Task: estimate the HSE06-D3(BJ)//r2SCAN+rVV10 result for the reaction O-[C3H9Si]* + Hf(OiPr)4 → O-Hf(OiPr)3* + [C3H9Si]OiPr (Hf(OiPr)4 = tetraisopropoxohafnium) at a full inhibitor layer of (dimethylamino)trimethylsilane (bound by SiMe3(NMe2) + H* → SiC3H9* + C2H7N; 2.5 per nm²) on amorphous HfO₂ surface with an OH density of 6.7 nm⁻² (A = 1.19 nm² per cell) (remark: not checked against measurements; crowded by its periodic images; one patch of a glass that a learned potential made).
Answer: activation barrier from the adsorbed state 1.37 eV

Task: estimate the rev-vdW-DF2//r2SCAN+rVV10 result for the reaction Mo(C6H6)2 → Mo(C6H6)* + C6H6 on TiN(111) covered by a complete O layer continuing the N sublattice, with H on one third of the O atoms (A = 0.93 nm² per cell) (remark: r2SCAN+rVV10 missed its lab check on barriers; a lower path may exist; a structure isn't fully relaxed).
Answer: activation barrier from the adsorbed state 1.74 eV and apparent barrier (transition state vs. separated reactants) 0.85 eV

Q: What does optB88-vdW//r2SCAN+rVV10 give for the reaction Ru(acac)3 → C15H20O6Ru* + H* (by C-H scission; Ru(acac)3 = tris(acetylacetonato)ruthenium) on clean (110) facet of W (A = 1.48 nm² per cell) (remark: r2SCAN+rVV10 missed its lab check on barriers; a lower path may exist; crowded by its periodic images; the adsorbed molecule has a nearly broken bond)?
A: The activation barrier from the adsorbed state is 1.74 eV.

Q: What does ωB97M-V//r2SCAN+rVV10 give for the reaction Ru(C6H6)(chd·H)* + H2 → Ru(chd·H)(H2)* + C6H6 (with the co-reactant's H-H bond parted) on Si(100)-(2×1), with one H on each dimer atom, carrying the product of Si-H* + Ru(C6H6)(chd) → Si-Ru(C6H6)(chd·H)* (1.18 nm² cell) (remark: not checked against measurements; a higher saddle may lie on the way; a lower path may exist)?
A: The activation barrier from the adsorbed state is 1.20 eV and the apparent barrier (transition state vs. separated reactants) is 1.09 eV.

Q: What does optB88-vdW//r2SCAN+rVV10 give for the reaction MoCl5 → MoCl4* + Cl* (opening one of the surface's Si-O bonds) on α-cristobalite SiO₂(101) surface with 4.9 Cl atoms per nm² (A = 1.63 nm² per cell) (remark: r2SCAN+rVV10 missed its lab check on barriers; a lower path may exist)?
A: The activation barrier from the adsorbed state is 3.21 eV and the apparent barrier (transition state vs. separated reactants) is 2.67 eV.

Task: estimate the ωB97M-V//r2SCAN+rVV10 result for the reaction N-H* + Ni(dmap)2 → N-Ni(dmap)* + Hdmap (Ni(dmap)2 = bis(1-dimethylamino-2-propoxo)nickel) on amorphous Si3N4 with 4.3 NH2 and 4.3 NH per nm² (2.33 nm² cell) (remark: r2SCAN+rVV10 missed its lab check on barriers; a lower, reacted state exists; a structure isn't fully relaxed; its edge-sharing tetrahedra may be unusually reactive; its electronic state is in doubt; one patch of a glass that a learned potential made; the slab has a lower form).
Answer: activation barrier from the adsorbed state 1.10 eV

Task: estimate the HSE06-D3(BJ)//r2SCAN+rVV10 result for the reaction Ru(dmbd)(CO)3 → Ru(dmbd)(CO)2* + CO (Ru(dmbd)(CO)3 = tricarbonyl(2,3-dimethylbutadiene)ruthenium) on amorphous InGaZnO₄ surface with an OH density of 6.9 nm⁻² (A = 1.16 nm² per cell) (remark: r2SCAN+rVV10 missed its lab check on barriers; one patch of a glass that a learned potential made; the slab has a lower form).
Answer: activation barrier from the adsorbed state 1.66 eV and apparent barrier (transition state vs. separated reactants) 0.70 eV

Task: estimate the optB88-vdW//r2SCAN+rVV10 result for the reaction [C6H5N]H* + Ru(EtCp)2 → [C6H5N]Ru(EtCp)* + EtCpH (Ru(EtCp)2 = bis(ethylcyclopentadienyl)ruthenium) at a full inhibitor layer of aniline (bound by aniline → C6H6N* + H*; 2.7 per nm²), less one molecule per cell, on NiSi(010) (bare, space group Pnma, shortest axis b) (A = 1.13 nm² per cell) (remark: not checked against measurements; crowded by its periodic images; from a constrained structure, not a true saddle; the slab has a lower form).
Answer: activation barrier from the adsorbed state 4.08 eV

Q: What does optB88-vdW//r2SCAN+rVV10 give for the reaction C4H12NSi* → CH3* + C3H9NSi* at a full inhibitor layer of (dimethylamino)trimethylsilane (bound by SiMe3(NMe2) → SiC4H12N* + CH3*; 1.1 per nm²) on pristine W-terminated WC(0001) surface (A = 0.88 nm² per cell) (remark: r2SCAN+rVV10 missed its lab check on layers' densities and losses)?
A: The E_a is 0.87 eV.

Task: estimate the HSE06-D3(BJ)//r2SCAN+rVV10 result for the reaction Ru(chd)(CO)2* + H2 → Ru(chd)(CO)2(H2) (which leaves the surface) on hydroxylated monoclinic ZrO2(-111), with 4.5 bridging OH per nm², carrying the product of Ru(chd)(CO)3 → Ru(chd)(CO)2* + CO (A = 1.33 nm² per cell) (remark: not checked against measurements).
Answer: activation barrier from the adsorbed state 0.82 eV, apparent barrier (transition state vs. separated reactants) 0.67 eV, reaction energy to the adsorbed products, relative to the separated reactants 0.13 eV, overall energy change of reaction from isolated reactants to isolated products 0.94 eV and ΔE_des (gaseous product) 0.81 eV

Task: estimate the r2SCAN+rVV10 result for the reaction O-H* + Ru(EtCp)2 → O-Ru(EtCp)* + EtCpH (Ru(EtCp)2 = bis(ethylcyclopentadienyl)ruthenium) on Si₀.₅Ge₀.₅(100) with OH on the Si end and H on the Ge end of each dimer, placed on alternate sides of the row (A = 1.22 nm² per cell) (remark: this method missed its lab check on barriers; one random arrangement of the alloy).
Answer: activation barrier from the adsorbed state 2.05 eV and apparent barrier (transition state vs. separated reactants) 1.05 eV

Q: What does rev-vdW-DF2//r2SCAN+rVV10 give for the reaction [C6H5N]H* + MoO2(acac)2 → [C6H5N]MoO2(acac)* + Hacac (MoO2(acac)2 = bis(acetylacetonato)dioxomolybdenum) at a full inhibitor layer of aniline (bound by aniline + OH* → C6H6N* + H2O; 4.5 per nm²), less one molecule per cell, on amorphous Al2O3 with 7.2 OH per nm² (1.11 nm² cell) (remark: not checked against measurements; crowded by its periodic images; one patch of a glass that a learned potential made; the slab has a lower form)?
A: The activation barrier from the adsorbed state is 1.71 eV.